Calculations on CoRb₂O₄ (#62) with r2SCAN+U yield a volume of 18.1 Å3/atom.

With r2SCAN+rVV10, we obtain for AlZr₂Si (#38) a volume of 18.7 Å3/atom.

With DFT-r2SCAN, we obtain for NiZrGe (#189) a volume of 15.6 Å3/atom.

With DFT-r2SCAN, we obtain for AlScO₃ (#62) a volume of 11.2 Å3/atom.

With DFT-r2SCAN, we obtain for Rh2O3 (Pbcn) a volume of 10.2 Å3/atom.

With DFT-r2SCAN, we obtain for W₇N (#38) a volume of 14.5 Å3/atom.

With DFT-r2SCAN, we obtain for AlMg₂Si₂ (#164) a volume of 19.1 Å3/atom.

Calculations on TaNb (Pm-3m) with DFT-r2SCAN yield a volume of 18.0 Å3/atom.

With r2SCAN+rVV10, we obtain for ordered HgAs₀.₇₅P₁.₂₅ (#1) a volume of 23.4 Å3/atom.

With DFT-r2SCAN, we obtain for Nb₄MgNa₂O₈ (#10) a volume of 11.0 Å3/atom.

With DFT-r2SCAN, we obtain for Ga₄ZnTaHfGe (#25) a volume of 16.1 Å3/atom.

Calculations on ordered Sc₀.₅Al₀.₅N (#33) with DFT-r2SCAN yield a volume of 12.1 Å3/atom.